r2SCAN+SOC gives substitutional Be on the Si site (Be_Si) in Hf5Si3 (P63/mcm, no. 193) (substituted fraction x = 1/12) (remark: doubtful: it includes the strain energy of another functional's geometry) a substitution energy of 1.79 eV.

SevenNet-l3i5 (machine-learned potential) gives substitutional Ni on the Rh site (Ni_Rh) in ScHfRhZn (F-43m, no. 216) (substituted fraction x = 1/8) a substitution energy of 0.88 eV.